Simulation summary

At the r2SCAN+rVV10 level, lone indium atom on a free-standing one-layer 1H-WSe2 membrane with a small pore of two neighbouring missing Se columns (remark: this method missed its lab check; the highest hop lies on one face, not in the crossing) shows an energy of the transition state for crossing the sheet, with the free atom as zero of -1.57 eV, an energy of the penetration transition state referenced to bulk In of 1.08 eV and a relative energy of the pass-through transition state (zero: adatom on pristine sheet) of -0.74 eV.